Simulation summary

According to PBE0-D3(BJ), gaseous TiCp2Cl2 has a shortest Ti–C bond distance between the central atom and a ligand of 2.354 Å, a longest titanium-carbon distance from centre to ligand of 2.403 Å, a d_Ti-Cl (central atom-ligand bond) of 2.319 Å, an IAO charge on the central Ti of 1.20 e and a net atomic charge of the central titanium atom by Bader partitioning of 1.88 e.

According to PBE0-D3(BJ)//ωB97X-D3(BJ), the gas-phase reaction HCl + cyclo[OSiH2OSiH2] → HOSiH2OSiH2Cl (second reactant: a molecular model of a siloxane ring of two Si; surface modeled: silica) (remark: not checked against measurements; part of the path wasn't followed, so the barrier may be higher) has an activation enthalpy at 298 K relative to the separated reactants on the singlet surface of 24.5 kJ mol⁻¹.

At the r2SCAN meta-GGA level, Nb on Hf's site next to a vacancy of O in monoclinic HfO2 [P21/c] (on the O site with 4 Hf neighbours at a mean 2.20 Å, net spin 1 μB at charge 0 and 2 μB at charge -1) (remark: such barriers missed their lab check, and real ones can be far lower) shows a classical electron capture barrier at charge 0 from the configuration coordinate diagram of 0.00 eV and an Eb (Marcus), electron capture, q = 0 of 0.00 eV.

According to HSE06 hybrid DFT, Zn on the Al site in sapphire (aluminum(III) oxide) (charge 0, spin 1/2, about C1 symmetry, nucleus: O with 3 Al at 1.89 to 1.99 Å and 1 Zn at 2.08 Å, with the most spin) has a Fermi contact hyperfine coupling a_iso of ¹⁷O of -39.9 MHz, a ¹⁷O anisotropic HFCC A_aniso (A∥ = A_iso + 2A_aniso) of -57.5 MHz, a quadrupolar coupling constant χ of oxygen-17 of -6.23 MHz, a η of 0.44, a site spin magnetisation (Voronoi-cell integration) of 0.348 electrons and a s-projected spin magnetization within the atom's PAW sphere of 0.007 electrons.